Simulation summary

## La3Ag3Ga8 [Immm]
DFT (r2SCAN) results
mean net atomic charge of La from Bader analysis: 1.42 e
mean net atomic charge of Ag from Bader analysis: -0.38 e
mean net atomic charge of Ga from Bader analysis: -0.39 e